Within CCSD(T)//ωB97X-D3(BJ), gaseous SiF3(OiPr) (name: trifluoro(isopropoxy)silane) (remark: not checked against measurements; the ion is at best metastable) is found to have a vertical detachment energy (VDE) of the anion of 1.88 eV. Within B2GP-PLYP-D3(BJ)//ωB97X-D3(BJ), gaseous HfH (name: hafnium monohydride) (remark: not checked against measurements; spin-contaminated) is found to have a vertical detachment energy (VDE) of the anion of 0.36 eV.